Compound & Method & Remark & Result & measured \\
\hline
TaN on Ga2AsP(001) & r²SCAN with HSE06 band edges & this method failed a lab check: a barrier's change between two contacts on one III–V crystal; this method failed a lab check: a barrier's change between two nitrides or other such compounds on Si or Ge & E$_c$ − E$_F$ at the interface 1.52 eV; E$_F$ − E$_v$ at the interface 0.288 eV & - \\
YSi(001)/BeSe(110) Schottky contact & r²SCAN+rVV10 with HSE06 band edges & this method failed a lab check: a barrier's change between two metals on one substrate & E$_c$ − E$_F$ at the interface 1.54 eV; E$_F$ − E$_v$ at the interface 1.80 eV & - \\
SrGa$_4$(101)/RbHoS$_2$(10$\bar{1}$4) Schottky contact & r²SCAN+rVV10 with HSE06 band edges & this method failed a lab check: a barrier's change between two metals on one substrate; 4f levels left out & E$_c$ − E$_F$ at the interface 1.01 eV; E$_F$ − E$_v$ at the interface 2.14 eV & - \\
I4/m Ti4O5(101) on P-31m BaSb2O6(10-11) & r²SCAN+rVV10 with HSE06 band edges & this method failed a lab check: a barrier's change between two metals on one substrate & E$_c$ − E$_F$ at the interface 0.591 eV; E$_F$ − E$_v$ at the interface 4.27 eV & - \\
NiSi$_2$(110)/Ag$_2$O$_3$(010) Schottky contact & r²SCAN+rVV10 with HSE06 band edges & this method failed a lab check: a barrier's change between two metals on one substrate & E$_c$ − E$_F$ at the interface 0.220 eV; E$_F$ − E$_v$ at the interface 1.48 eV & - \\
Ti$_2$AlC(0001)/LiC(112) Schottky contact & r²SCAN+rVV10 with HSE06 band edges & this method failed a lab check: a barrier's change between two metals on one substrate & E$_c$ − E$_F$ at the interface 0.605 eV; E$_F$ − E$_v$ at the interface 4.04 eV & - \\
Sn(110)/HfSe$_3$(001) Schottky contact & r²SCAN+rVV10 with HSE06 band edges & this method failed a lab check: a barrier's change between two metals on one substrate & E$_c$ − E$_F$ at the interface 0.257 eV; E$_F$ − E$_v$ at the interface 0.570 eV & - \\
brookite-type TiO$_2$(110) with a Ni(001) overlayer & r²SCAN+rVV10 with HSE06 band edges & - & E$_c$ − E$_F$ at the interface 0.447 eV & Ni on TiO2 (rutile): Schottky barrier for electrons = 1.1 eV (film, 298 K, effective barrier, thermally grown oxide on Ti, current-voltage) \\
tetragonal MoO$_2$(100)/Cu$_3$TaS$_4$(110) Schottky contact, lattice match 2 & r²SCAN+rVV10 with HSE06 band edges & this method failed a lab check: a barrier's change between two metals on one substrate & E$_c$ − E$_F$ at the interface 1.70 eV; E$_F$ − E$_v$ at the interface 1.15 eV & - \\
Fm-3m Cu(100) on R-3 ZnTiO3(10-14), fit 2 & r²SCAN+rVV10 with HSE06 band edges & this method failed a lab check: a barrier's change between two metals on one substrate & E$_c$ − E$_F$ at the interface 1.49 eV; E$_F$ − E$_v$ at the interface 3.27 eV & - \\
Pm-3m FeRh(100) on Pm-3m Mg3NF3(100) & r²SCAN+rVV10 with HSE06 band edges & this method failed a lab check: a barrier's change between two metals on one substrate & E$_c$ − E$_F$ at the interface 2.63 eV; E$_F$ − E$_v$ at the interface 2.85 eV & - \\
P42/mnm V8N(100) on Fd-3m Ge(100) & r²SCAN+rVV10 with HSE06 band edges & this method failed a lab check: a barrier's change between two metals on one substrate & E$_c$ − E$_F$ at the interface 0.612 eV; E$_F$ − E$_v$ at the interface 0.0585 eV & - \\
PtGa$_2$ contact to CdTe(001) & r²SCAN with HSE06 band edges & this method failed a lab check: a barrier's change between two contacts on one III–V crystal; this method failed a lab check: a barrier's change between two nitrides or other such compounds on Si or Ge & E$_c$ − E$_F$ at the interface 0.457 eV; E$_F$ − E$_v$ at the interface 0.786 eV & - \\
NiSb(0001)/ScVO$_4$(101) Schottky contact & r²SCAN+rVV10 with HSE06 band edges & this method failed a lab check: a barrier's change between two metals on one substrate & E$_c$ − E$_F$ at the interface 0.338 eV; E$_F$ − E$_v$ at the interface 3.80 eV & - \\
1L GeS supported on Mo(100) & r²SCAN+rVV10 with HSE06 band edges & the sheet didn't stay whole; this method failed a lab check: a barrier's change between two contacts, against spectra & E$_c$ − E$_F$ at the interface 0.876 eV; E$_F$ − E$_v$ at the interface 1.52 eV & - \\
Fm-3m Au(111) on P4/mmm K2PtCl4(001) & r²SCAN+rVV10 with HSE06 band edges & this method failed a lab check: a barrier's change between two metals on one substrate & E$_c$ − E$_F$ at the interface 2.57 eV; E$_F$ − E$_v$ at the interface 0.502 eV & - \\
CaSnO$_3$(001) with a Bi(0001) overlayer & r²SCAN+rVV10 with HSE06 band edges & - & E$_c$ − E$_F$ at the interface 0.810 eV & - \\
TiN(100)/Ca$_4$Al$_6$O$_{13}$(100) Schottky contact & r²SCAN+rVV10 with HSE06 band edges & this method failed a lab check: a barrier's change between two metals on one substrate & E$_c$ − E$_F$ at the interface 1.06 eV; E$_F$ − E$_v$ at the interface 4.54 eV & - \\
1L SnS supported on Sc(10$\bar{1}$0) & r²SCAN+rVV10 with HSE06 band edges & the sheet didn't stay whole; this method failed a lab check: a barrier's change between two contacts, against spectra & E$_c$ − E$_F$ at the interface 0.801 eV; E$_F$ − E$_v$ at the interface 1.34 eV & - \\
Mo(100)/Ar(111) Schottky contact, lattice match 4 & r²SCAN+rVV10 with HSE06 band edges & this method failed a lab check: a barrier's change between two metals on one substrate & E$_c$ − E$_F$ at the interface 2.75 eV; E$_F$ − E$_v$ at the interface 7.66 eV & - \\
SiTe$_2$(0001)/SiC(110) [F$\bar{4}$3m] Schottky contact & r²SCAN+rVV10 with HSE06 band edges & this method failed a lab check: a barrier's change between two metals on one substrate & E$_c$ − E$_F$ at the interface 0.678 eV; E$_F$ − E$_v$ at the interface 1.55 eV & - \\
P42/mnm TaO2(100) on Fm-3m HfO2(111), fit 2 & r²SCAN+rVV10 with HSE06 band edges & this method failed a lab check: a barrier's change between two metals on one substrate & E$_c$ − E$_F$ at the interface 1.52 eV; E$_F$ − E$_v$ at the interface 3.92 eV & - \\
RuAl(110) on MgO(001) (rock salt structure) & r²SCAN+rVV10 with HSE06 band edges & - & E$_c$ − E$_F$ at the interface 3.31 eV & - \\
Fddd TiSi2(010) on Pmc21 AlGaN2(100) [wurtzite (11-20)] & r²SCAN+rVV10 with HSE06 band edges & this method failed a lab check: a barrier's change between two metals on one substrate & E$_c$ − E$_F$ at the interface 1.82 eV; E$_F$ − E$_v$ at the interface 2.57 eV & - \\